monoclinic Mo<sub>3</sub>TaS<sub>4</sub>Te<sub>4</sub> in Pm, Vac<sub>Te</sub><sup>0</sup> defect (site 2 of 4), supercell of 24 atoms
functional: r²SCAN+rVV10
average nearest-neighbor outward relaxation at the defect site: 0.081 Å
largest displacement magnitude among host-lattice atoms: 0.458 Å

tetragonal MoTi<sub>2</sub>(001) in I4/mmm, 4.7 Å thin film
functional: TM
computed energy band gap: 0.00 eV

orthorhombic Bi<sub>2</sub>CaO<sub>4</sub>(010) in Fdd2, 14.9 Å thin film
functional: HISS+SOC
computed energy band gap: 2.61 eV

tetragonal AlCo<sub>4</sub>Ti<sub>3</sub> in P4/mmm, Ga<sub>Al</sub> defect, 1/4 substitution
functional: PBEsol+DMFT
maximum long-time d-shell magnetic moment in the paramagnetic phase: 0.405 μB
max. instantaneous d moment: 1.606 μB

Sc2TiRh5B2 in P4/mbm, P substituting for B, 1 in 8
functional: r²SCAN+SOC
substitutional energy: -0.20 eV

rhombohedral Nb<sub>3</sub>TiC<sub>2</sub>N<sub>2</sub> in R3m, Vac<sub>Ti</sub><sup>0</sup> defect, supercell of 32 atoms
functional: r²SCAN
average nearest-neighbor outward relaxation at the defect site: 0.085 Å
largest displacement magnitude among host-lattice atoms: 0.123 Å

monoclinic MoSc<sub>5</sub>N<sub>6</sub> in C2/m, F<sub>N</sub> defect (site 2 of 2), 1/18 substitution
functional: r²SCAN
electronic DOS in a window of about ±0.4 eV centered on the Fermi energy: 0.325 states/eV per atom

rhombohedral ZnSc<sub>3</sub>N(10-10) in R-3c, 5.3 Å thin film
functional: r²SCAN
E<sub>vac</sub> − E<sub>F</sub>: 3.17 eV